Simulation summary

GGA-PBEsol gives V substituting for Ge in stannite Cu2HgGeS4 [I-42m] (1 in 4) (remark: doubtful: the moment doesn't fit the electron count, so bands are partly filled on this k-mesh) a net spin moment of the cell of 0.776 μB and a largest spin moment on one atom of 0.793 μB.

r²SCAN gives a vanadium dopant on an aluminum site in Rh2O3(II)-type Al2O3 (with 12.5% vanadium) a net spin moment of the cell of 2 μB and a largest spin moment on one atom of 1.602 μB.

r²SCAN gives Al substituting for Co (next to 8 Co and 4 Ti) in Ti2RhCo5 [I4/mmm] (1 in 20) (remark: doubtful) a net spin moment of the cell of 18 μB.

HSE gives a neutral silicon vacancy (V_Si) (site 5 of 5) in SnSi11 [P31m] (supercell size: 36 atoms) (remark: doubtful) a net spin moment of the cell of 0.500 μB and a largest spin moment on one atom of 0.147 μB.

LDA predicts that a neutral As vacancy (site 4 of 4) in Al7P3As4 [R3m] (42-atom cell) (remark: doubtful) has a net spin moment of the cell of 0.107 μB and a largest spin moment on one atom of 0.024 μB.

r2SCAN+rVV10 gives a selenium dopant on a vanadium site (Se_V) in wakefieldite (YVO4) (substitution level 1/6) a net spin moment of the cell of 1 μB and a largest spin moment on one atom of 0.173 μB.

GGA-PBEsol predicts that a neutral fluorine vacancy (V_F) in YGaF6 [Fm-3m] (supercell size: 32 atoms) has a net spin moment of the cell of 1 μB and a largest spin moment on one atom of 0.166 μB.

r²SCAN gives a neutral interstitial copper atom (Cu_i) in RbAuS2O8 [P-1] (supercell size: 36 atoms) (remark: doubtful: the cell isn't fully relaxed) a net spin moment of the cell of 1 μB and a largest spin moment on one atom of 0.541 μB.

GGA-PBEsol gives a neutral nitrogen vacancy (V_N) (site 2 of 6) in GaAl5N6 [Amm2] (supercell size: 48 atoms) a net spin moment of the cell of 1 μB and a largest spin moment on one atom of 0.047 μB.

GGA-PBEsol gives a neutral nitrogen vacancy (V_N) in a sheet of PdN2O6 (supercell size: 36 atoms) a net spin moment of the cell of 1 μB and a largest spin moment on one atom of 0.268 μB.

GGA-PBEsol predicts that an arsenic dopant on an oxygen site (As_O) (site 1 of 3) in brownmillerite-type Ca2Al2O5 (with 5% arsenic) has a net spin moment of the cell of 1 μB and a largest spin moment on one atom of 0.385 μB.

GGA-PBEsol predicts that a sodium dopant on a gallium site (Na_Ga) in chalcopyrite CuGaS2 [I-42d] (substitution level 1/8) (remark: doubtful: the moment doesn't fit the electron count, so bands are partly filled on this k-mesh) has a net spin moment of the cell of 0.533 μB and a largest spin moment on one atom of 0.039 μB.